Computed values

Within r2SCAN+D3(BJ), ordered MoS0.5Se1.5 (Pmn21) (-0.8% biaxial strain in the (001) plane) is found to have a harmonic mean of the directional hole effective masses of 0.916 m0, a strain energy Es of 2.103 meV atom⁻¹ and a mean in-plane stress (negative in compression) of -1.988 GPa.